Computed values

When the metal atom (of those within 4 Å) whose 1s level changes most at interstitial H (charge +1) in a-In–Ga–Zn–O with cation ratio In:Ga:Zn = 1:3:6 is calculated with LAK on r2SCAN geometries (remark: such values missed their lab check; a learned potential made the glass; some sites include a lasting rearrangement of the glass), the gallium-71 quadrupolar coupling magnitude C_Q averaged across 6 sites where the atom is gallium is 17.1 MHz, the magnitude of the weakest ⁷¹Ga NMR quadrupolar coupling C_Q among 6 such Ga sites is 9.8 MHz, the maximum magnitude of C_Q(⁷¹Ga) over 6 such Ga sites is 29.8 MHz and the 1σ scatter in the magnitude of C_Q(⁷¹Ga) over 6 sites occupied by Ga is 7.4 MHz.

When the metal atom (of those within 4 Å) whose 1s level changes most at interstitial H (charge +1) in a-In–Ga–Zn–O with cation ratio In:Ga:Zn = 2:3:1 is calculated with r2SCAN (remark: such values missed their lab check; a learned potential made the glass; some sites include a lasting rearrangement of the glass), the gallium-71 quadrupolar coupling magnitude C_Q averaged across 20 sites where the atom is gallium is 17.8 MHz, the magnitude of the weakest ⁷¹Ga NMR quadrupolar coupling C_Q among 20 such Ga sites is 4.8 MHz, the maximum magnitude of C_Q(⁷¹Ga) over 20 such Ga sites is 34.9 MHz, the 1σ scatter in the magnitude of C_Q(⁷¹Ga) over 20 sites occupied by Ga is 6.8 MHz, the mean abs. C_Q(⁷¹Ga), 16 GaO_4 sites is 19.3 MHz and the mean abs. C_Q(⁷¹Ga), 3 GaO_5 sites is 9.5 MHz.